Calculated properties

Within SevenNet-l3i5 (machine-learned potential), CsK$_{3}$Te$_{2}$Cl$_{8}$I$_{4}$ in P-4m2 (remark: doubtful: the cell and its end members may not have kept one structure) is found to have an energy of mixing from Cs2TeCl4I2 and K2TeCl4I2 in the I4/mmm structure of 2.452 meV/atom.